At the r2SCAN+rVV10 level, K2Sc2NpSe6 (C2/m) shows an elastic constant (C11) of 79.2 GPa, an elastic constant (C12) of 24.0 GPa, an elastic constant (C13) of 16.8 GPa, an elastic constant (C22) of 81.2 GPa, an elastic constant (C23) of 18.5 GPa and an elastic constant (C33) of 49.9 GPa.